Computed values

We ran HSE06 on a gallium-vacancy complex in diamond cubic silicon (at the lowest point of the migration energy curve) (remark: the same calculation in r2SCAN missed its lab check) and found that its relaxation volume (charge -1, Fermi level at the valence band top) is -8.3 Å³ and its relaxation volume (charge -1, Fermi level at the conduction band bottom) is -5.4 Å³.
We ran r²SCAN on a pair made of the oxygen interstitial and the fluorine interstitial in 4H-silicon carbide (space group P63mc) (lowest-energy configuration for each charge state) (remark: not checked against measurements) and found that its relaxation volume (charge -1, Fermi level at the valence band top) is 16.7 Å³, its relaxation volume (charge -1, Fermi level at the conduction band bottom) is 16.3 Å³, its slope of the formation energy with tensile biaxial strain in the (001) plane (charge -1, Fermi level at the valence band top) is -174 meV/%, its slope of the formation energy with tensile strain under uniaxial stress along [100] (charge -1, Fermi level at the valence band top, minimum over orientations) is -86 meV/% and its slope of the formation energy with tensile strain under uniaxial stress along [100] (charge -1, Fermi level at the valence band top, maximum over orientations) is -38 meV/%.
When the carbon interstitial in monoclinic hafnia (space group P21/c) (at the lowest point of the migration energy curve) is calculated with r²SCAN (remark: a rival form or path lies close; not checked against measurements), the relaxation volume (charge -2, Fermi level at the valence band top) is 13.1 Å³ and the relaxation volume (charge -2, Fermi level at the conduction band bottom) is 11.3 Å³.
When a pair made of an aluminum monovacancy and fluorine incorporated on the oxygen sublattice in alpha-aluminum oxide (lowest-energy configuration for each charge state) is calculated with r²SCAN (remark: not checked against measurements), the relaxation volume (charge 0) is 2.8 Å³.
We ran DD-r2SCAN on a vacancy of P next to interstitial H in zinc-blende GaP (space group F-43m) (in its lowest form at each charge) (remark: not checked against measurements) and found that its relaxation volume (charge -1, Fermi level at the valence band top) is -10.7 Å³, its relaxation volume (charge -1, Fermi level at the conduction band bottom) is -7.9 Å³, its slope of the formation energy with tensile biaxial strain in the (001) plane (charge -1, Fermi level at the valence band top, minimum over orientations) is 13 meV/%, its slope of the formation energy with tensile biaxial strain in the (001) plane (charge -1, Fermi level at the valence band top, maximum over orientations) is 182 meV/%, its slope of the formation energy with tensile strain under uniaxial stress along [110] (charge -1, Fermi level at the valence band top, minimum over orientations) is -15 meV/% and its slope of the formation energy with tensile strain under uniaxial stress along [110] (charge -1, Fermi level at the valence band top, maximum over orientations) is 165 meV/%.
We ran r²SCAN on antisite nitrogen on the oxygen sublattice in disilicon dinitride oxide (space group Cmc21) (lowest-energy configuration for each charge state) (remark: not checked against measurements) and found that its relaxation volume (charge +1, Fermi level at the valence band top) is 1.4 Å³ and its relaxation volume (charge +1, Fermi level at the conduction band bottom) is 12.1 Å³.
When interstitial Fe in wurtzite GaN (space group P63mc) (in its lowest form at each charge) is calculated with DD-r2SCAN (remark: not checked against measurements), the relaxation volume (charge +2, Fermi level at the valence band top) is 12.4 Å³, the relaxation volume (charge +2, Fermi level at the conduction band bottom) is 24.5 Å³, the slope of the formation energy with tensile biaxial strain in the (001) plane (charge +2, Fermi level at the valence band top) is -329 meV/%, the slope of the formation energy with tensile strain under uniaxial stress along [100] (charge +2, Fermi level at the valence band top, minimum over orientations) is -123 meV/% and the slope of the formation energy with tensile strain under uniaxial stress along [100] (charge +2, Fermi level at the valence band top, maximum over orientations) is -105 meV/%.
When a pair made of the hydrogen interstitial and carbon incorporated on the silicon sublattice in β-silicon nitride (lowest-energy configuration for each charge state) is calculated with HSE06 (remark: not checked against measurements), the relaxation volume (charge +1, Fermi level at the valence band top) is -3.0 Å³, the relaxation volume (charge +1, Fermi level at the conduction band bottom) is -0.8 Å³, the slope of the formation energy with tensile biaxial strain in the (001) plane (charge +1, Fermi level at the valence band top) is -77 meV/%, the slope of the formation energy with tensile strain under uniaxial stress along [100] (charge +1, Fermi level at the valence band top, minimum over orientations) is -75 meV/% and the slope of the formation energy with tensile strain under uniaxial stress along [100] (charge +1, Fermi level at the valence band top, maximum over orientations) is 78 meV/%.
We ran HSEsol on a pair made of lithium incorporated on the zinc sublattice and antisite gallium on the zinc sublattice in IGZO (space group P2/m) (cation-ordered phase, lowest-total-energy configuration at each defect charge) (remark: not checked against measurements) and found that its relaxation volume (charge +1, Fermi level at the valence band top) is -0.6 Å³ and its relaxation volume (charge +1, Fermi level at the conduction band bottom) is 3.0 Å³.
We ran HSE06 on a pair made of an aluminum monovacancy and scandium incorporated on the aluminum sublattice in 2H-aluminum nitride (at the lowest point of the migration energy curve) (remark: a rival form or path lies close; not checked against measurements) and found that its relaxation volume (charge -3, Fermi level at the valence band top) is 12.2 Å³ and its relaxation volume (charge -3, Fermi level at the conduction band bottom) is -8.8 Å³.